| formula | symmetry | system | theory | result |
|---|---|---|---|---|
| 2H-MoS2 | - | Na_Mo | r2SCAN+rVV10 | dNN(Na–S) at q = 0 2.54 Å; Na displacement from the ideal lattice site, charge state 0 0.04 Å |
| 2H-WS2 | P63/mmc | interstitial Na | HSE06 | dNN(Na–S) at q = +1 2.55 Å |
| 1T-HfS2 | - | Na_i | r2SCAN+rVV10 | dNN(Na–S) at q = +1 2.65 Å |
| zinc-blende CdS | F-43m | Na on Cd's site | r2SCAN | dNN(Na–S) at q = +1 2.55 Å; Na displacement from the ideal lattice site, charge state +1 0.69 Å; dNN(Na–S) at q = 0 2.60 Å; Na displacement from the ideal lattice site, charge state 0 0.04 Å |